Simulation summary

We ran harmonic transition-state theory on r²SCAN+rVV10//rev-vdW-DF2 on scission of surface-bound CHCC into surface-bound CH and C2 on Ru(10-15) (remark: the same calculation in rev-vdW-DF2 missed its lab check on barriers) and found that its log10 of the forward rate coefficient in s⁻¹ at 200 °C is 1.6, its log10 of the forward rate coefficient in s⁻¹ at 300 °C is 3.6, its log10 of the forward rate coefficient in s⁻¹ at 400 °C is 5.0 and its log10 of the site-normalized backward rate constant in s⁻¹ at unit coverages, 300 °C is -3.2.
When dissociation of adsorbed Si2H6 into 2 adsorbed SiH3 on Mo(110) at a Cl precoverage of 5.3 nm⁻² (1.12 nm² cell) is calculated with harmonic transition-state theory on optB88-vdW//rev-vdW-DF2 (remark: the same calculation in rev-vdW-DF2 missed its lab check on clean surfaces' barriers; an adsorbate has partly split; it may split as it lands; the layer rearranges into a higher form than its reference, and a lower one may exist), the log10 of the forward rate coefficient in s⁻¹ at 200 °C is 8.6, the log10 of the forward rate coefficient in s⁻¹ at 300 °C is 9.4 and the log10 of the forward rate coefficient in s⁻¹ at 400 °C is 9.9.